TASK gives O_i near the a-HfO<sub>2</sub>/a-In<sub>2</sub>O<sub>3</sub> interface (depth of 6.9 Å in amorphous In<sub>2</sub>O<sub>3</sub> from interface 1, 2 O neighbor(s) in charge state +2, 4 In neighbor(s) in charge state -2) (remark: one site in one model; the glass itself may hold the carrier; its depth differs with its charge; the same calculation in HSE06 missed its lab check) a defect level (+2/0) above E<sub>V</sub> of a-In<sub>2</sub>O<sub>3</sub> of 0.66 eV and a defect level (0/-2) above E<sub>V</sub> of a-In<sub>2</sub>O<sub>3</sub> of 0.76 eV.